| crystal | case | method | remark | solute segregation energy, referenced to a substitutional site in bulk Cu (negative values favour segregation) [eV] |
|---|---|---|---|---|
| Zr dopant at the fcc-Cu Σ27[1-10](115) STGB | Cu substitutional site, 2.0 Å off the boundary plane, 1 solute/1.00 nm² | DFT-r2SCAN | this method missed its lab check | -0.28 |